DFT results

When a defect pair of an O atom occupying a N lattice site and H at an interstitial site in c-boron nitride (charge +1, spin 1/2, about C3v symmetry, nucleus: N with 4 B at 1.51 to 1.57 Å, 2.05 Å from the atom with the most spin, mean of 3 alike) is calculated with hybrid DFT (HSE06) (remark: this charge is never the stable one), the net p-electron spin within the atom's projector augmented-wave sphere is 0.022 electrons.